First-principles data

1. V2CrRh5 (Amm2), Amm2 order with 100% unlike pairs: PBEsol (remark: not the ground state) cell volume per atom 13.1 Å³ per atom
2. ZrSn2Te6 (P-31c, #163): rev-vdW-DF2 cell volume per atom 31.6 Å³ per atom
3. Ta8Nb2Pd (C2/m, #12), -0.8% uniaxial strain along [010]: r²SCAN cell volume per atom 17.7 Å³ per atom
4. Na3Ag3As2 (R-3m, #166): PBEsol cell volume per atom 22.6 Å³ per atom
5. Sr2MgPd4Sb3 (P-4m2, #115), +2.4% biaxial strain in the (100) plane: PBEsol cell volume per atom 22.9 Å³ per atom
6. oxygen (P42/mnm, #136): r²SCAN+D3(BJ) (remark: doubtful: two programs disagree under rVV10) cell volume per atom 18.0 Å³ per atom
7. SrAuSn2 (Cmcm), +1% uniaxial strain along [100]: SevenNet-0 (machine-learned potential) cell volume per atom 28.7 Å³ per atom
8. HfTaO4 (P4/nmm): r²SCAN cell volume per atom 10.5 Å³ per atom
9. SnReS4 (Pmma, #51): PET-OMat-S (machine-learned potential) (remark: doubtful: the cells may differ in a second way, such as a distortion that only some of them made, so their differences needn't come from the stated change) cell volume per atom 21.1 Å³ per atom
10. Ga6AlAsSb6 (R3m, #160), at 2 GPa: PET-OMAD-S (machine-learned potential) cell volume per atom 26.8 Å³ per atom
11. Ag2SbInTe4 (C2): PBEsol (remark: doubtful: it relaxed to a cell whose proportions differ from the given one's by over 8%) cell volume per atom 34.5 Å³ per atom
12. VSn2PtS8 (P-3m1, #164), spins alternating (0001) planes: r²SCAN+rVV10 cell volume per atom 20.7 Å³ per atom